First-principles data

Within DFT (r2SCAN), La hopping between interstitial positions in indium phosphide (path: the lowest for long-range travel, charge +3) (remark: a rival form or path lies close; this method missed its lab check) is found to have a migration volume (positive if pressure raises the barrier) of -6.1 Å^3, a minimum ∂E_m/∂ε_biax over orientations, (001) plane, tensile strain positive of -4 meV/%, a strain derivative of the migration barrier for biaxial strain in the (001) plane (tensile positive), maximum over orientations of 37 meV/%, a lower limit over orientations of the slope of hopping barrier versus tensile strain, uniaxial loading along [110] of -16 meV/% and a highest change in migration barrier per unit tensile strain over all orientations, uniaxial stress along [110] of 31 meV/%.
Ti hopping between interstitial positions in hafnon (hafnium silicate) (path: the lowest for long-range travel along one line, charge +4) was studied in hybrid DFT (HSE06) (remark: depends on the cell's size; a rival form or path lies close; not checked against measurements), where its migration volume (positive if pressure raises the barrier) equals 0.3 Å^3, its dE_m/dε for in-plane biaxial strain, (001) plane (ε > 0 in tension) equals -68 meV/%, its lower limit over orientations of the slope of hopping barrier versus tensile strain, uniaxial loading along [100] equals -104 meV/% and its highest change in migration barrier per unit tensile strain over all orientations, uniaxial stress along [100] equals 39 meV/%.